Simulation summary

HSE06 hybrid DFT gives La3CeO4 [Amm2] (at 15 GPa) a largest spin moment on one atom of 0.812 μB. GGA-PBEsol predicts that CoSnS₃ [R3c, No. 161] (spins ferromagnetic) has a largest spin moment on one atom of 0.761 μB.